Crystal & System & Functional & Remark & Result \\
\hline
amorphous phase of HfAl2O5 & one N2 molecule, at one cell's lowest site, centred 0.73 Å from the nearest atom of the undisturbed glass, closest contact N to Hf 2.30 Å & rev-vdW-DF2 on r2SCAN+rVV10 geometries & not checked against measurements; a learned potential made the glass; bonds of the glass change; for the intact gas, which may also react with the glass; counted from a lower form of the glass & solution energy E_sol (gas-phase reference, negative = bound) 1.90 eV \\
α-quartz SiO2(0001) with 9.7 geminal silanols per nm², after adding 2.8 HCl per nm² & one impact of a neutral 25 eV Ar atom, incident along the normal, on a line that passes 1.88 Å from Cl 2.1 Å above the top and 0.48 Å from H 0.6 Å above the top, slab at 0 K, at the moment of the greatest force on the projectile & r²SCAN & not checked against measurements; one trajectory, not a mean & system potential energy measured from that of the unperturbed target and the free projectile 7.74 eV \\